Calculated properties

Formula  Case  Theory  Remark  Q_Bader of Ru (ground state) [e]
bare GaAs(110) surface  Ru atom (bonded to 4 O, and to As of the surface) of intact adsorbed RuO4, adsorbed at an areal density of 0.74/nm²  r2SCAN on r2SCAN+rVV10 geometries  partly dissociated, with a bond stretched by over 18%; a bond of the surface opens  1.67